W2IrCo in P4/mmm by PBEsol => formation energy -0.14 eV per atom
LaCoIn2Bi in P4/mmm by LDA => formation energy -0.42 eV per atom
Ba2Mg4CoPt in Amm2, superlattice, 1/1 stacking by optB86b-vdW (remark: doubtful: it includes the strain energy of another functional's geometry) => formation energy -0.24 eV per atom
VCoGe2 in P4/nmm by RPA@r2SCAN => formation energy -0.14 eV per atom
CoNi2InSb in P-6m2 by PBEsol => formation energy -0.10 eV per atom
Sc2Ir4SnGe in P4/mmm, superlattice, 1/1 stacking by HSE06 (remark: doubtful: it includes the strain energy of another functional's geometry) => formation energy -0.87 eV per atom
SrAuSnPb in C2/m, superlattice, 2/2 stacking by r²SCAN => formation energy -0.54 eV per atom
ScGa2 in P6/mmm by PBEsol => formation energy -0.61 eV per atom